## ZrTaIr2 (space group P4/mmm), neutral Ir vacancy, 32-atom cell
PBEsol results
density of states within about 0.4 eV of the Fermi energy: 0.770 states/eV per atom

## Pd3PtSb (space group #12), neutral V_Pt, 30-atom cell
rMS-RPBEl results
density of states within about 0.4 eV of the Fermi energy: 0.667 states/eV per atom

## TaMo2TiSi4 (space group #25), vanadium on the molybdenum site (next to 2 Mo, 6 Si and 4 Ta), 1 in 8
optB88-vdW results
density of states within about 0.4 eV of the Fermi energy: 0.502 states/eV per atom

## HfAs (space group #63)
HSE12s results
density of states within about 0.4 eV of the Fermi energy: 0.340 states/eV per atom

## W3TaS5Se3 (space group #1), Sb_Se (site 3 of 3), 1 in 6
rev-vdW-DF2 results
density of states within about 0.4 eV of the Fermi energy: 0.415 states/eV per atom

## Sn4CuTi (space group #124)
optPBE-vdW results
density of states within about 0.4 eV of the Fermi energy: 0.635 states/eV per atom

## Cu2PuSi2 (space group #139), Ag_Cu, 1 in 10
HSE06 results
remark: not the ground state
density of states within about 0.4 eV of the Fermi energy: 0.205 states/eV per atom
spin polarisation of the electronic states near the Fermi level: 4.36 %
net μ_spin per cell: 25.03 Bohr magnetons
largest atomic spin magnetic moment: 4.745 Bohr magnetons

## ZnCo2V2 (space group #127), neutral v_Zn, 30-atom cell
PBEsol results
density of states within about 0.4 eV of the Fermi energy: 0.867 states/eV per atom

## AlZn3Ca2 (space group #8), Ag_Zn (site 1 of 3), 16.7% Ag
r²SCAN+SOC results
density of states within about 0.4 eV of the Fermi energy: 0.450 states/eV per atom

## CoTa3 (space group #223), Ti_Ta, 1 in 24
r²SCAN results
density of states within about 0.4 eV of the Fermi energy: 0.658 states/eV per atom

## Ta3W2N5 (space group Amm2)
optB88-vdW results
density of states within about 0.4 eV of the Fermi energy: 0.356 states/eV per atom

## D0c AlPt₃, substitutional Bi on the Al site, 1 in 8
HSE12s results
density of states within about 0.4 eV of the Fermi energy: 0.407 states/eV per atom

## VHf4C5 (space group #139), neutral v_Hf (site 2 of 2), 50-atom cell
r²SCAN+SOC results
density of states within about 0.4 eV of the Fermi energy: 0.291 states/eV per atom

## C16 CuAl2, Na_Al, 25% Na
HSE12 results
density of states within about 0.4 eV of the Fermi energy: 0.267 states/eV per atom

## MoTiV2S8 (space group #25), P_S (next to 2 Mo and 1 V), 12.5% P
r²SCAN+D3(BJ)+SOC results
density of states within about 0.4 eV of the Fermi energy: 0.322 states/eV per atom
net μ_spin per cell: 1.86 Bohr magnetons
largest atomic spin magnetic moment: 1.449 Bohr magnetons
maximum absolute local orbital moment: 0.012 Bohr magnetons

## Ni7IrGeSi7 (space group #6)
r²SCAN+rVV10 results
density of states within about 0.4 eV of the Fermi energy: 0.263 states/eV per atom

## ZrIr2Ni (space group P4/mmm)
HSE06 results
density of states within about 0.4 eV of the Fermi energy: 0.539 states/eV per atom
G_H: 137.3 GPa
Hill-averaged Young's modulus: 349.8 GPa
elastic stiffness c11: 398.1 GPa
elastic stiffness c12: 173.5 GPa
elastic stiffness c13: 197.7 GPa

## Sr5Pd2Ag (space group Fmmm), neutral Sr vacancy (4-fold site), 32-atom cell
HSE06 results
density of states within about 0.4 eV of the Fermi energy: 0.522 states/eV per atom

## Ti2Ta5C7 (space group #166), Sc_Ti, 25% Sc
r²SCAN results
density of states within about 0.4 eV of the Fermi energy: 0.269 states/eV per atom

## PtFeCr2Zr8 (space group #21)
PBEsol results
density of states within about 0.4 eV of the Fermi energy: 1.314 states/eV per atom
spin polarisation of the electronic states near the Fermi level: -2.61 %
mixing energy relative to Zr8Fe3Pt and Zr8Cr3Pt in the C222 structure: -2.318 meV per atom

## Zr2NbPt9 (space group P4/mmm)
PBEsol results
remark: doubtful: the average over energy may be far from the value at the Fermi level itself, and can even change the other way
density of states within about 0.4 eV of the Fermi energy: 0.676 states/eV per atom

## MoTaSiC3 (space group #156), Ge_C (next to 3 Mo and 1 Ta), 1 in 12
LDA results
remark: doubtful: the average over energy may be far from the value at the Fermi level itself, and can even change the other way
density of states within about 0.4 eV of the Fermi energy: 0.338 states/eV per atom

## InCa3NSb2 (space group #71)
OFR2 results
density of states within about 0.4 eV of the Fermi energy: 0.161 states/eV per atom

## AlMoTiN (space group #164)
SG4 results
density of states within about 0.4 eV of the Fermi energy: 0.622 states/eV per atom

## Al3Cu8Ru (space group #156)
BEEF-vdW results
density of states within about 0.4 eV of the Fermi energy: 0.380 states/eV per atom

## A15 IrTi3 (space group #223), Zn_Ti, 8.33% Zn
optB86b-vdW results
density of states within about 0.4 eV of the Fermi energy: 1.197 states/eV per atom

## infinite-layer CuCaO2, F_O, 1 in 16
PBEsol results
density of states within about 0.4 eV of the Fermi energy: 0.163 states/eV per atom

## V6Pb2O (space group P-3m1)
PBEsol results
density of states within about 0.4 eV of the Fermi energy: 0.761 states/eV per atom

## rock-salt HfC (space group Fm-3m), Sn substituting for Hf, 1 in 16
r²SCAN results
density of states within about 0.4 eV of the Fermi energy: 0.128 states/eV per atom

## Ti8CN4 (space group #166)
HSEsol results
density of states within about 0.4 eV of the Fermi energy: 0.411 states/eV per atom

## D022 Ni3W, neutral V_W, 36-atom cell
PBEsol results
density of states within about 0.4 eV of the Fermi energy: 0.643 states/eV per atom

## Nb4AlC2 (space group Cmcm), Cd substituting for Al, 1 in 4
PBEsol results
remark: doubtful: it relaxed to a cell whose proportions differ from the given one's by over 8%
density of states within about 0.4 eV of the Fermi energy: 0.437 states/eV per atom